Simulation summary

Formula & Symmetry & Theory & Result \\
\hline
CuHgPO$_4$ & No. 12 & HSE06 & highest Cu on-site moment magnitude within atom-centered spheres 0.76 μ_B \\
Ra$_2$MoO$_3$F$_4$ & No. 9 & r2SCAN & average Bader charge of Ra 1.76 e; average Bader charge of Mo 2.87 e; average Bader charge of O -1.02 e; average Bader charge of F -0.83 e \\